Calculated properties

Task: estimate the rev-vdW-DF2 result for single H atom on RuSi (CsCl type) (110) terminated by both Ru and Si, with 6.2 preadsorbed N per nm² (surface cell area 0.97 nm²) (remark: the surface itself rearranges).
Answer: shortest bond from adsorbate H to surface Ru 1.65 Å

Task: estimate the rev-vdW-DF2 result for atomic H adsorbed on Ru(10-15) precovered with 2.4 Me-amd per nm² (1.69 nm² cell, Me-amd: N,N'-dimethylacetamidinate).
Answer: shortest bond from adsorbate H to surface Ru 1.89 Å

Task: estimate the rev-vdW-DF2 result for Al-terminated RuAl(100) with 16.1 H per nm² preadsorbed plus a further adsorbed H atom (surface cell area 1.61 nm²) (remark: the layer rearranges into a higher form than its reference, and a lower one may exist).
Answer: shortest bond from adsorbate H to surface Ru 1.67 Å